{"compound": "Al2Pd", "space_group": "Fm-3m", "method": "GGA-PBEsol", "remark": "not checked against measurements", "ballistic conductance per area (across the (001) plane) [×10¹⁵ S/m²]": 0.969, "ballistic conductance per area (across the (110) plane) [×10¹⁵ S/m²]": 0.928, "ballistic conductance per area (across the (111) plane) [×10¹⁵ S/m²]": 0.981, "ballistic conductance per area (mean over all planes) [×10¹⁵ S/m²]": 0.960}
{"compound": "Heusler AlNi2Sc", "method": "GGA-PBEsol", "remark": "not checked against measurements", "ballistic conductance per area (across the (001) plane) [×10¹⁵ S/m²]": 0.713, "ballistic conductance per area (across the (110) plane) [×10¹⁵ S/m²]": 0.849, "ballistic conductance per area (across the (111) plane) [×10¹⁵ S/m²]": 0.935, "ballistic conductance per area (mean over all planes) [×10¹⁵ S/m²]": 0.846}
{"compound": "NbRh3", "space_group": "P63/mmc", "system": "r2SCAN structure", "method": "HSE", "ballistic conductance per area (across the (0001) plane) [×10¹⁵ S/m²]": 0.799, "ballistic conductance per area (across the (10-10) plane) [×10¹⁵ S/m²]": 0.706, "ballistic conductance per area (across the (11-20) plane) [×10¹⁵ S/m²]": 0.702, "ballistic conductance per area (across the (10-11) plane) [×10¹⁵ S/m²]": 0.840}
{"compound": "AgScSn", "space_group": "P-62m", "system": "r2SCAN-optimized geometry", "method": "r²SCAN", "ballistic conductance per area (across the (0001) plane) [×10¹⁵ S/m²]": 0.142, "ballistic conductance per area (across the (10-10) plane) [×10¹⁵ S/m²]": 0.0878, "ballistic conductance per area (across the (11-20) plane) [×10¹⁵ S/m²]": 0.0854, "ballistic conductance per area (across the (10-11) plane) [×10¹⁵ S/m²]": 0.130}
{"compound": "Rh2Si", "space_group": "Pnma", "system": "r²SCAN geometry, b < a < c setting", "method": "GGA-PBEsol", "ballistic conductance per area (across the (001) plane) [×10¹⁵ S/m²]": 0.599, "ballistic conductance per area (across the (100) plane) [×10¹⁵ S/m²]": 0.527, "ballistic conductance per area (across the (010) plane) [×10¹⁵ S/m²]": 0.494, "ballistic conductance per area (across the (110) plane) [×10¹⁵ S/m²]": 0.501, "ballistic conductance per area (across the (101) plane) [×10¹⁵ S/m²]": 0.565, "ballistic conductance per area (across the (011) plane) [×10¹⁵ S/m²]": 0.539}
{"compound": "NbRhP", "space_group": "Pnma", "system": "r2SCAN structure, axes b < a < c", "method": "r2SCAN + SOC", "ballistic conductance per area (across the (001) plane) [×10¹⁵ S/m²]": 0.417, "ballistic conductance per area (across the (100) plane) [×10¹⁵ S/m²]": 0.430, "ballistic conductance per area (across the (010) plane) [×10¹⁵ S/m²]": 0.503, "ballistic conductance per area (across the (110) plane) [×10¹⁵ S/m²]": 0.481, "ballistic conductance per area (across the (101) plane) [×10¹⁵ S/m²]": 0.424, "ballistic conductance per area (across the (011) plane) [×10¹⁵ S/m²]": 0.488}
{"compound": "CaZn2Al2", "space_group": "I4/mmm", "method": "LAK", "remark": "not checked against measurements", "ballistic conductance per area (across the (001) plane) [×10¹⁵ S/m²]": 0.573, "ballistic conductance per area (across the (100) plane) [×10¹⁵ S/m²]": 0.633, "ballistic conductance per area (across the (110) plane) [×10¹⁵ S/m²]": 0.635, "ballistic conductance per area (across the (101) plane) [×10¹⁵ S/m²]": 0.658, "ballistic conductance per area (across the (111) plane) [×10¹⁵ S/m²]": 0.643, "ballistic conductance per area (mean over all planes) [×10¹⁵ S/m²]": 0.639}
{"compound": "B4Rh8Zn5", "space_group": "Cmmm", "system": "r2SCAN cell and atomic positions, with b > a > c", "method": "r2SCAN + SOC", "ballistic conductance per area (across the (111) plane) [×10¹⁵ S/m²]": 0.508}
{"compound": "L21 CuRh2Sn", "system": "r2SCAN-optimized geometry", "method": "HSE", "ballistic conductance per area (across the (001) plane) [×10¹⁵ S/m²]": 0.598, "ballistic conductance per area (across the (110) plane) [×10¹⁵ S/m²]": 0.556, "ballistic conductance per area (across the (111) plane) [×10¹⁵ S/m²]": 0.573}
{"compound": "Au3In", "space_group": "Pmmn", "system": "in the setting with a < b", "method": "HSE", "remark": "not checked against measurements", "ballistic conductance per area (across the (001) plane) [×10¹⁵ S/m²]": 0.729, "ballistic conductance per area (across the (100) plane) [×10¹⁵ S/m²]": 0.822, "ballistic conductance per area (across the (010) plane) [×10¹⁵ S/m²]": 0.812, "ballistic conductance per area (across the (110) plane) [×10¹⁵ S/m²]": 0.842, "ballistic conductance per area (across the (101) plane) [×10¹⁵ S/m²]": 0.805, "ballistic conductance per area (across the (011) plane) [×10¹⁵ S/m²]": 0.775}
{"compound": "GeLuNi", "space_group": "Pnma", "system": "r²SCAN geometry, b < a < c setting", "method": "HSE", "ballistic conductance per area (across the (001) plane) [×10¹⁵ S/m²]": 0.358, "ballistic conductance per area (across the (100) plane) [×10¹⁵ S/m²]": 0.442, "ballistic conductance per area (across the (010) plane) [×10¹⁵ S/m²]": 0.608, "ballistic conductance per area (across the (110) plane) [×10¹⁵ S/m²]": 0.559, "ballistic conductance per area (across the (101) plane) [×10¹⁵ S/m²]": 0.411, "ballistic conductance per area (across the (011) plane) [×10¹⁵ S/m²]": 0.564}
{"compound": "NbNiP", "space_group": "Pnma", "system": "r²SCAN geometry, b < a < c setting", "method": "r2SCAN + SOC", "ballistic conductance per area (across the (001) plane) [×10¹⁵ S/m²]": 0.187, "ballistic conductance per area (across the (100) plane) [×10¹⁵ S/m²]": 0.167, "ballistic conductance per area (across the (010) plane) [×10¹⁵ S/m²]": 0.169, "ballistic conductance per area (across the (110) plane) [×10¹⁵ S/m²]": 0.173, "ballistic conductance per area (across the (101) plane) [×10¹⁵ S/m²]": 0.185, "ballistic conductance per area (across the (011) plane) [×10¹⁵ S/m²]": 0.175}
{"compound": "nickel monosilicide (NiSi)", "space_group": "Pmmn", "system": "in the setting with a < b", "method": "RPBE", "remark": "not checked against measurements", "ballistic conductance per area (across the (111) plane) [×10¹⁵ S/m²]": 0.563, "ballistic conductance per area (mean over all planes) [×10¹⁵ S/m²]": 0.577}
{"compound": "Sr3Tl5", "space_group": "Cmcm", "system": "r²SCAN geometry, b < a < c setting", "method": "r2SCAN + SOC", "ballistic conductance per area (across the (111) plane) [×10¹⁵ S/m²]": 0.181}
{"compound": "Be12Nb", "space_group": "I4/mmm", "system": "r2SCAN-optimized geometry", "method": "r²SCAN", "ballistic conductance per area (across the (001) plane) [×10¹⁵ S/m²]": 0.597, "ballistic conductance per area (across the (100) plane) [×10¹⁵ S/m²]": 0.392, "ballistic conductance per area (across the (110) plane) [×10¹⁵ S/m²]": 0.414, "ballistic conductance per area (across the (101) plane) [×10¹⁵ S/m²]": 0.553, "ballistic conductance per area (across the (111) plane) [×10¹⁵ S/m²]": 0.526}
{"compound": "LaRh", "space_group": "Cmcm", "system": "crystal structure from r2SCAN, cell edges a, c, b in order of increasing length", "method": "r²SCAN", "ballistic conductance per area (across the (111) plane) [×10¹⁵ S/m²]": 0.280}